DFT results

We ran r²SCAN on GdDyO2(OH)2 (space group Pm) and found that its formation energy is -2.84 eV per atom.

We ran r²SCAN on Ca2Pt7CuP3 (space group I-4m2) and found that its N(EF) is 0.31 per eV per atom.